DFT results

cubic yttria (Ia-3, no. 206), complex formed by F incorporated on the O sublattice and N incorporated on the O sublattice | HSE06 (remark: F_O–N_O(+5) may not be converged) | binding energy for Fermi level at the host's own trapped hole's level (positive means attraction) -1.12 eV